{"formula": "Rb2GaAlF6", "sg": "No. 225", "xc": "r²SCAN", "density [g/cm³]": 3.95, "energy above competing phases [meV/atom]": 102, "cohesive energy [eV/atom]": 4.43}
{"formula": "Li2CeBr2Cl4", "sg": "No. 12", "xc": "r2SCAN+rVV10", "volume [Å³ per atom]": 25}
{"formula": "Ba2TiSnO6", "sg": "No. 225", "case": "temperature: 600, bands: hse06, doping: 21", "xc": "Boltzmann transport with scattering in proportion to the density of states (r2SCAN's bands fitted to HSE06's, with spin-orbit coupling)", "Seebeck coefficient with 10²¹ electrons per cm³ at 600 K, with scattering in proportion to the density of states [μV/K]": -47, "Seebeck coefficient with 10²¹ holes per cm³ at 600 K, with scattering in proportion to the density of states [μV/K]": 181}
{"formula": "lanthanum diselenide (LaSe2)", "sg": "No. 14", "xc": "r2SCAN+rVV10", "free path beyond which half of the heat is carried at 300 K by the Boltzmann equation in r2SCAN [nm]": 18.1, "mean lattice thermal conductivity with one isotope of each element at 300 K by the Boltzmann equation in r2SCAN [W/(m K)]": 2.60, "share of the heat-carrying phonons' scattering that is by four-phonon collisions at 300 K by the Boltzmann equation in r2SCAN [%]": 7, "lattice thermal conductivity in its best direction at 300 K by the Boltzmann equation in r2SCAN [W/(m K)]": 2.68}